DFT results

According to r2SCAN+rVV10//rev-vdW-DF2, the H-transfer step from adsorbed CH₃CH₂CH₂CH₃ to the Ru(10-11) surface, CH₃CH₂CH₂CH₃* → CH₃CH₂CH₂CH₂* + H* (remark: not checked against measurements) has a ΔrE for separately adsorbed species of -0.63 eV.
According to optB88-vdW//r2SCAN+rVV10, the reaction HfCl4 → HfCl3* + Cl* at a full inhibitor layer of acetylacetone (enol) (bound by Hacac → C5H7O2* + ½ H2; 3.4 per nm²), less one molecule per cell, on clean TiN(100) surface (simulation cell cross-section 1.78 nm²) (remark: not checked against measurements) has a final-state energy with products adsorbed, relative to reactants at infinite separation of -2.61 eV.